Calculated properties

At the PBEsol ΔSCF on r2SCAN+rVV10 geometries level, a surface Al atom (bonded to H and 3 O; level with the adsorbate-free surface's top heavy atom) beside reacted SiH4 (split into SiH3 (on O) and H (on Al)) on bare non-crystalline Al2O3 (coverage 0.90 per nm²) (remark: its lab check passed, but had no case like this; one small patch, and a learned potential made the glass; its calibration, in a metal, may not carry over; other products may be lower) shows a binding energy Eb of the aluminum 2p3/2 level with respect to the vacuum level of the surface without adsorbates (calibrated to one measured line) of 79.15 eV.